| compound | space group | system | functional | remark | result | measured |
|---|---|---|---|---|---|---|
| monoclinic intermetallic Ru2Co3Ni2(010) surface | Cm | 8.9 Å thin film | GGA-PBEsol | doubtful | ⟨d_NN⟩ 2.435 Å; film thickness (nucleus to nucleus) 7.048 Å; shortest interatomic contact 2.396 Å | - |
| FeTi2O5 | Cmcm | (001) surface, 5.0 Å film | HSE06 | - | valence band maximum below the vacuum level 5.12 eV | - |
| rhombohedral Be2H4BNO3F2 | R3 | Ge_B, 1 of 4 replaced | r2SCAN+rVV10 | - | substitution energy E_sub 4.53 eV | - |
| monoclinic Mg3Cd5Te8 (magnesium cadmium telluride) | Pm | Vac_Mg (q = 0) (site 3 of 3), 32-atom host supercell, chemical potentials taken from the elemental phases | HSE06 | doubtful: it includes the strain energy of another functional's geometry | energy of formation 4.24 eV | - |
| MgHf2C | R-3m | N substituting for C, 1 in 13 | LDA | - | density of states within about 0.4 eV of the Fermi energy 0.483 states/eV per atom | - |
| ScAg2InO4 | P-3m1 | (10-10) surface, 11.2 Å film | HSE06 | - | E_surf 0.71 J m⁻² | - |
| rhombohedral In3Se4 (indium selenide) | R-3m | Mo_In (6-fold site), 1 of 12 replaced | rVV10 | doubtful | total spin magnetic moment of the cell 2.528 Bohr magnetons | - |
| InAl3As3Bi | Cm | - | HSE06 | - | unit-cell edge length a 7.257 Å; unit-cell parameter b 4.196 Å; lattice parameter c 13.83 Å; mass density 4.965 g/cm³; ⟨d_NN⟩ 2.522 Å; mean Bi–neighbor distance (4 nearest neighbors) 2.669 Å | - |
| tetragonal BeP2 (beryllium phosphide) | P41212 | - | DD-RSH-CAM | - | calculated width of the largest electronic gap close to E_F 2.159 eV; calculated electronic gap between occupied and empty levels 2.159 eV | - |
| CdI2-type HfS2 | - | - | rVV10 | - | unit-cell edge length a 3.668 Å; lattice parameter c 5.853 Å | a = 3.635 Å (CdI2 type) |
| Ta4Ir | I4/m | (100) surface, 7.1 Å film | BEEF-vdW | - | density of states within about 0.2 eV of the Fermi energy 0.927 states/eV per atom | - |
| tetragonal intermetallic PtAg | P4/nmm | - | r²SCAN | - | density of states within about 0.2 eV of the Fermi energy 0.787 states/eV per atom; Fermi velocity averaged over the Fermi surface 4.518 10⁵ m/s | - |